DFT results

At the HISS level, the (10-11) facet of ZrHf2Sc2 (space group R-3m) (8.2 Å film) (remark: doubtful: it includes the strain energy of another functional's geometry) shows a surface energy γ of 1.71 J m⁻². At the HSE12s level, the (001) facet of Au6RuHf2 (space group C2/m) (12.4 Å film) (remark: doubtful: it includes the strain energy of another functional's geometry) shows a surface energy γ of 1.45 J m⁻². At the r2SCAN level, the (010) facet of Ag2Au4Pd5 (space group P-1) (9.6 Å film) shows a surface energy γ of 1.43 J m⁻². According to r²SCAN+D3(BJ)-ATM, the (110) facet of GaRhVTi (space group F-43m) (6.5 Å film) has a surface energy γ of 2.45 J m⁻². According to r²SCAN+D4+SOC, the (100) facet of Al2BP2As (space group I-4m2) (3.6 Å film) has a surface energy γ of 0.77 J m⁻². According to HSE06, the (110) surface of AuCu8 (space group I4/mmm) (10.9 Å film) (remark: doubtful: it includes the strain energy of another functional's geometry) has a surface energy γ of 1.47 J m⁻². According to EAM (force field), the (101) facet of Ni4Pt5Fe4 (space group I4/m) (10.3 Å film) has a surface energy γ of 2.82 J m⁻². At the PBEsol level, the (010) facet of AgPd5Ca6 (space group Cmmm) (14.9 Å film) shows a surface energy γ of 0.79 J m⁻². At the HSE06 level, the (10-10) facet of Cr4Mo3V2 (space group P-3m1) (3.6 Å film) (remark: doubtful: it includes the strain energy of another functional's geometry) shows a surface energy γ of 3.30 J m⁻². According to WC, the (11-20) facet of Al4AgCo2 (space group R3m) (4.2 Å film) (remark: doubtful: it includes the strain energy of another functional's geometry) has a surface energy γ of 1.65 J m⁻². At the PET-OMat-S (machine-learned potential) level, the (10-10) facet of AlY6Te2 (space group P-62m) (21.3 Å film) shows a surface energy γ of 0.58 J m⁻². According to r2SCAN, the (110) surface of GaNbO4 (space group I41md) (7.0 Å film) has a surface energy γ of 1.00 J m⁻².